Computed values

Q: What does HSE06 give for a (001) film of Pd2Au4In3 (about 8 Å thick (on the ordered crystal's own axes), with Ga for the outermost In)?
A: The density of states N(E) averaged over approximately E_F ± 0.2 eV is 0.260 states/eV per atom.

Task: estimate the vdW-DF3-opt2 result for the (001) surface of MgIn2 in C2/c (20.6 Å film).
Answer: density of states N(E) averaged over approximately E_F ± 0.2 eV 0.388 states/eV per atom

Task: estimate the PBEsol result for a (010)-oriented film of Mg2CuNiGe2 (~12 Å thick ({001} of the parent tetragonal lattice), outermost Mg replaced by Cd).
Answer: density of states N(E) averaged over approximately E_F ± 0.2 eV 0.537 states/eV per atom

Q: What does PBEsol give for a (110)-oriented surface of Pt5Au in P4/mmm, #123 (slab thickness = 3.9 Å) (remark: doubtful)?
A: The density of states N(E) averaged over approximately E_F ± 0.2 eV is 1.586 states/eV per atom.

Q: What does r2SCAN give for a (101)-oriented film of BaPt4Al4 (thickness ≈ 8 Å, indices referred to the ordered cell) (remark: doubtful)?
A: The density of states N(E) averaged over approximately E_F ± 0.2 eV is 0.393 states/eV per atom.

Q: What does r2SCAN give for a (110)-oriented film of MoRu2Al (thickness ≈ 8 Å)?
A: The density of states N(E) averaged over approximately E_F ± 0.2 eV is 0.734 states/eV per atom.

Task: estimate the HISS+SOC result for a (001)-oriented film of ZrAgAl (thickness ≈ 11 Å, indices referred to the ordered cell).
Answer: density of states N(E) averaged over approximately E_F ± 0.2 eV 0.403 states/eV per atom

Task: estimate the SOGGA result for a (10-10)-oriented surface of SrAgCu2Sb2 in P-3m1, #164 (slab thickness = 7.6 Å).
Answer: density of states N(E) averaged over approximately E_F ± 0.2 eV 0.444 states/eV per atom

Q: What does vdW-DF3-opt2 give for a two-dimensional crystal of TaPdTe2 in P21/c, #14 (thickness 1 layer)?
A: The density of states N(E) averaged over approximately E_F ± 0.2 eV is 0.509 states/eV per atom.

Task: estimate the HSE06 result for a (110)-oriented film of TiV2Mo (thickness ≈ 9 Å).
Answer: density of states N(E) averaged over approximately E_F ± 0.2 eV 1.133 states/eV per atom

Q: What does PBEsol give for a (11-20)-oriented surface of Ti2CSb in R-3m, #166 (slab thickness = 8.0 Å)?
A: The density of states N(E) averaged over approximately E_F ± 0.2 eV is 0.823 states/eV per atom.

Q: What does WC give for a (11-20)-oriented surface of Ni2AuSn4 in R-3m, #166 (slab thickness = 10.5 Å)?
A: The density of states N(E) averaged over approximately E_F ± 0.2 eV is 0.500 states/eV per atom.

Task: estimate the LDA result for a (100)-oriented surface of SrRuIrSi2 in I-4m2, #119 (slab thickness = 8.3 Å).
Answer: density of states N(E) averaged over approximately E_F ± 0.2 eV 0.599 states/eV per atom

Q: What does HSEsol give for a (110)-oriented surface of Ta8Ni in I4/mmm, #139 (slab thickness = 13.5 Å)?
A: The density of states N(E) averaged over approximately E_F ± 0.2 eV is 0.860 states/eV per atom.

Q: What does PBEsol give for a (110)-oriented film of ZrAuGa (around 13 angstroms thick, outermost gallium swapped out for thallium)?
A: The density of states N(E) averaged over approximately E_F ± 0.2 eV is 0.658 states/eV per atom.

Q: What does rev-vdW-DF2 give for HfAuIn in Cmcm, #63?
A: The density of states N(E) averaged over approximately E_F ± 0.2 eV is 0.395 states/eV per atom.